DFT results

Q: What does GGA-PBEsol give for Hf3NbO8 (space group Pmm2, No. 25)?
A: The E_form is -3.22 eV atom⁻¹.